DFT results

formula & case & method & remark & result \\
\hline
amorphous InGaZnO4 with 6.9 OH per nm² & reaction O-Zr(NEtMe)3* + H2O → O-Zr(NEtMe)2(OH)* + HNEtMe (co-reactant's ligand exchange; following O-H* + Zr(NEtMe)4 → O-Zr(NEtMe)3* + HNEtMe; the grafted Zr is bonded to one O and one OH of the surface), 1.16 nm² cell & r2SCAN+rVV10 & one patch of a glass that a learned potential made & Zr-O distance at the transition state (a bond that the reaction forms) 2.28 Å; H-O distance at the transition state (a bond that the reaction forms) 1.75 Å; H-N distance at the transition state (a bond that the reaction forms) 1.47 Å; O-H distance at the transition state (a bond that the reaction breaks, shorter of two) 0.99 Å; O-H distance at the transition state (a bond that the reaction breaks, longer of two) 1.11 Å; Zr-N distance at the transition state (a bond that the reaction breaks) 2.24 Å \\
monoclinic ZrO2(-111), hydroxylated (4.5 bridging OH per nm²) & reaction Zr(NMe2)4 → Zr(NMe2)3* + NMe2* (with further changes of bonds; Zr(NMe2)4 = tetrakis(dimethylamido)zirconium), A = 1.33 nm² per cell & r2SCAN+rVV10 & - & Zr-O distance at the transition state (a bond that the reaction forms) 2.12 Å; N-Zr distance at the transition state (a bond that the reaction forms) 2.81 Å; Zr-N distance at the transition state (a bond that the reaction breaks) 2.90 Å; lower bound on the transition state's imaginary frequency 123 cm-1 \\
a-HfO2 with a surface OH coverage of 6.7 per nm² & reaction ZrCl4 → ZrCl3* + Cl*, A = 1.19 nm² per cell & r2SCAN+rVV10 & one patch of a glass that a learned potential made & Zr-O distance at the transition state (a bond that the reaction forms) 2.05 Å; Cl-Hf distance at the transition state (a bond that the reaction forms) 2.76 Å; Zr-Cl distance at the transition state (a bond that the reaction breaks) 3.60 Å; lower bound on the transition state's imaginary frequency 71 cm-1 \\